Calculated properties

Q: What does r2SCAN meta-GGA give for MgPd6Al (P4/mmm)?
A: The density of states within about 0.2 eV of the Fermi energy is 0.885 states/eV per atom, the G_VRH is 40.32 GPa, the E_Hill is 111.5 GPa, the elastic stiffness c11 is 177.7 GPa, the elastic stiffness c12 is 145.5 GPa and the elastic stiffness c13 is 150.6 GPa.

Q: What does r²SCAN+SOC give for CsTlTcFCl5 (P4mm)?
A: The density of states within about 0.4 eV of the Fermi energy is 0.833 states/eV per atom and the ΔE relative to the Imm2 configuration is -10.45 meV atom⁻¹.

Task: estimate the HSE06+D3 result for SnGe2SSe5 (Cm) (+1.6% biaxial strain in the (001) plane).
Answer: computed minimum vertical band gap 1.293 eV, elastic strain energy 5.684 meV atom⁻¹ and half-trace of the in-plane stress tensor (compression negative) 2.347 GPa

Task: estimate the SG4 result for Cu2ZnGa2S5 (Cm).
Answer: directional harmonic mean hole mass ⟨1/m_h*⟩⁻¹ 0.675 m_0

Q: What does SevenNet-0 (machine-learned potential) give for K2ZnSnSe4 (I-42m) (same cell size and shape as Tl2ZnSnSe4)?
A: The elastic stiffness c44 is 4.55 GPa, the Hill-averaged Poisson ratio is 0.321, the speed of sound (longitudinal, polycrystalline) is 2.581 km/s, the transverse acoustic velocity v_T in polycrystalline form is 1.326 km/s and the Debye temperature Θ_D from the average sound velocity is 144.4 K.

Q: What does DFT (PBEsol) give for K2MnCl4Br2 (I4/mmm) (-1.2% uniaxial strain along [001])?
A: The net magnetization is 0.3 μB/atom.

Q: What does DFT (PBEsol) give for Ni2AuCuSn4 (P-31m)?
A: The V/N is 18 Å³ per atom.

Q: What does r²SCAN+D3(BJ)+SOC give for NbPdSi (Pnma) (+1% uniaxial strain parallel to [100])?
A: The density of states within about 0.4 eV of the Fermi energy is 0.516 states/eV per atom, the elastic strain energy is 0.922 meV atom⁻¹ and the uniaxial normal stress (compression negative) is 1.978 GPa.